With DFT-r2SCAN, we obtain for a neutral Al vacancy in Zr3CoPtNiAl3 (P3) (27-atom cell) (remark: doubtful: the average over energy may be far from the value at the Fermi level itself, and can even change the other way) an average DOS within approximately ±0.4 eV of the Fermi level of 0.519 states/eV per atom.